Task: estimate the DD-PBE0 on HSE06 geometries result for Ca on Y's site next to F on O's site in cubic Y2O3 (space group Ia-3) (charge -1, spin 1/2, on the Y site with 6 O at a mean 2.28 Å, about C1 symmetry, nucleus: Y with 5 O at 2.22 to 2.33 Å and 1 F at 2.42 Å, 4.0 Å from the atom with the most spin).
Answer: N↑ − N↓ in the atom's Voronoi cell 0.136 electrons

Task: estimate the HISS result for a Si vacancy near the interface of Al2O3 on 4H-SiC(0001) (3.3 Å into the 4H-SiC from interface 1, the Si face, (0001), of 4H-SiC against Al2O3, at a site bonded to 4 C) (remark: one site in one model; the same calculation in HSE06 missed its lab check).
Answer: U_eff (q = -2) 0.41 eV and U_eff (q = -3) 0.63 eV

Task: estimate the r²SCAN with HSE06 band edges result for Li on Ti's site in rhombohedral BaTiO3 (space group R3m) (with the pure elements as reservoirs) (remark: not checked against measurements).
Answer: formation energy with the Fermi level at midgap 6.35 eV and stable charge state q at midgap EF -3 e

Q: What does r²SCAN+rVV10 give for MoO₂Cl₂ on AlN(0001), top Al atoms three-quarters OH-terminated and one-quarter H₂O-terminated (coverage 1.00 per nm², intact) (remark: the slab has an unscreened polarization field; the surface is metastable, as it has a lower form)?
A: The surface distortion energy is 0.89 eV, the E(adsorbate in adsorbed geometry) − E(relaxed free adsorbate) is 1.03 eV, the interaction energy of the deformed adsorbate and surface is -2.87 eV, the E_ads,nl (nonlocal dispersion part of the adsorption energy) is -0.37 eV, the change in zero-point energy upon adsorption is 0.03 eV and the highest harmonic wavenumber of the adsorbate is 988 cm-1.

Task: estimate the r2SCAN result for Ti substituting for Si at the Si-core Lomer edge dislocation in cubic carborundum (space group F-43m) (Burgers vector 1/2⟨110⟩, line along ⟨110⟩, glide plane (001), core structure: 5/7 ring, one defect per 12.3 Å of line) (remark: this method missed its lab check in Si; the crystal between the cell's cores is strongly sheared).
Answer: defect–dislocation binding energy at EF = EV + 0.34 eV, positive for attraction 1.27 eV and defect–dislocation binding energy at EF = EV + 1.66 eV, positive for attraction 1.27 eV

Q: What does r2SCAN give for an O atom (bonded to 1 In and 3 Zn; 3.43 Å from the defect) at an O vacancy (charge 0; the missing O was bonded to 2 In and 2 Zn; nearest metals In at 1.6 Å, Zn at 1.8 Å, In at 2.3 Å, Zn at 2.5 Å and Zn at 3.4 Å) in amorphous oxide with a metal composition of In:Ga:Zn = 2:1:3 (remark: not checked against measurements; a learned potential made the glass; with the core hole its sign may differ)?
A: The initial-state chemical shift of the O 1s binding energy from its mean in the defect-free film is 0.22 eV and the initial-state O 1s core-level binding energy shift relative to the same atom in the defect-free structure is 0.07 eV.

Q: What does r²SCAN+rVV10 give for the band of the O-H stretch of weakly hydrogen-bonded OH bonded to Si (the lower in wavenumber of 2 such; 4 modes per cell) at the reacting site before the step O-H* + HfCp2Cl2 → O-Hf(C5H5)2Cl* + HCl on (101)-oriented alpha-cristobalite SiO₂ with 4.9 Q3 Si-OH surface sites per nm² (1.6 nm² cell) (remark: such values missed their lab check in r2SCAN+rVV10; rough for a hydrogen-bonded group)?
A: The anharmonic wavenumber ν̃_anh (Morse approximation) is 3498 cm-1.

Q: What does rev-vdW-DF2 give for SiH₃* on Co/Si-terminated CoSi(100) bearing 3.2 pre-adsorbed N,N′-dimethylacetamidinate (Me-amd) ligands per nm² (1.56 nm² cell, Me-amd: N,N'-dimethylacetamidinate) (remark: this method missed its lab check on clean surfaces; the layer has a lower arrangement that the search missed; the clean surface's cell may differ in width)?
A: The ΔΔE_ads vs. clean surface (positive = weaker binding) is 0.42 eV.